Calculated properties

crystal, system, functional, remark, result
"loss of one H atom from adsorbed AlH(CH₃)₂Cl to the Al/Ir-terminated IrAl(110) surface, leaving Al(CH₃)₂Cl* and H*", -, optB88-vdW//rev-vdW-DF2, the same calculation in rev-vdW-DF2 missed its lab check; a bond is so stretched that an adsorbate may be little more than its pieces, "intrinsic activation energy of the surface step, from the adsorbed reactant 0.15 eV"
H⁻ production by DEA to gas-phase CHF₂O with COF₂ as the neutral fragment, parent molecule: difluoromethoxy radical, CCSD(T)//ωB97X-D3(BJ), not checked against measurements, thermochemical onset at 0 K -0.57 eV
amorphous GaZnO_x (Ga/Zn = 1/1), "O atom (neighbours Ga at 1.84 Å (which has 4 O), Ga at 1.86 Å (4 O), Ga at 1.94 Å (3 O); 3.18 Å from the defect) at an O vacancy (charge 0; the missing O was bonded to 2 Ga and 1 Zn; nearest metals Zn at 1.6 Å, Ga at 1.6 Å, Ga at 2.7 Å, Zn at 3.7 Å and Ga at 3.7 Å)", r²SCAN, such values missed their lab check; a learned potential made the glass, ¹⁷O NMR quadrupolar coupling parameter C_Q 5.07 MHz; quadrupolar asymmetry parameter ηQ 0.35
uncovered (111) face of rhodium, "surface Rh atom (bonded to 9 Rh, and to S of the adsorbate; 0.1 Å above the adsorbate-free surface's top heavy atom; one of 3 alike) beside reacted COS (split into CO (on Rh) and S (on Rh)), adsorption density 1.01 nm⁻²", r2SCAN+rVV10, other products may be lower, shortest Rh–Rh bond 2.64 Å; maximum bond distance r_max(Rh–Rh) 2.75 Å; distance from surface Rh to the bonded S atom of the adsorbate 2.24 Å